Computed values

HSE06 gives CuSbF6 (R-3) a calculated bandgap energy of 0.00 eV.
r²SCAN predicts that Ti₂ZrB₆ (No. 166) has a calculated bandgap energy of 0.00 eV.
HISS+SOC predicts that D022 tantalum trialuminide (-1% biaxial strain in the (001) plane) has a calculated bandgap energy of 0.00 eV. In the lab, unstrained TaAl3 (I4/mmm) shows a band gap of 0 eV (metallic, no gap).
PBEsol predicts that TiSiC₂ (No. 186) has a calculated bandgap energy of 0.98 eV.